First-principles data

Sb on GaSb(110); DFT-r2SCAN; interfacial energy 0.49 J m⁻²
I4mm BaSrTi2O6(100) [perovskite (110)] on Pbam Bi2Al4O9(010); r2SCAN+rVV10; closest atomic contact across the interface 2.30 Å